{"formula": "monoclinic (P21/c) ZrO2 with Ga on 6.25% of the cation sites and F on 3.12% of the anion sites", "case": "stress-free, one quasi-random Zr30Ga2O62F2 cell", "xc": "r²SCAN+rVV10", "remark": "not checked against measurements", "⟨ε∞⟩": 4.76}
{"formula": "monoclinic (P21/c) ZrO2 with Al on 12.5% of the cation sites and compensating vacancies on 3.12% of the O sites, with the dopants filling adjacent cation planes in turn, normal to the polar phase's a axis", "case": "stress-free, Zr28Al4O62 cell", "xc": "r²SCAN+rVV10", "remark": "not checked against measurements", "⟨ε∞⟩": 4.66}
{"formula": "tetragonal (P42/nmc) Hf0.5Zr0.5O2 with N on 3.12% of the anion sites and compensating vacancies on 1.56% of the O sites", "case": "clamped to the polar phase's (001) plane at 0% biaxial strain, in its own lowest orientation, one quasi-random Hf16Zr16O61N2 cell", "xc": "GGA-PBEsol", "remark": "not checked against measurements; the tetragonal cell is distorted, and is tetragonal only on average", "⟨ε∞⟩": 5.43}
{"formula": "polar o-Hf0.5Zr0.5O2 with 18.8% of the cations replaced by Sm and 4.69% of the O sites left vacant as compensation", "case": "relaxed lattice parameters and positions (zero stress), one Hf13Zr13Sm6O61 SQS, no configurational averaging", "xc": "GGA-PBEsol", "remark": "not checked against measurements; the polar phase is strongly distorted; a more distorted form of the stress-free polar phase is lower", "⟨ε∞⟩": 5.12}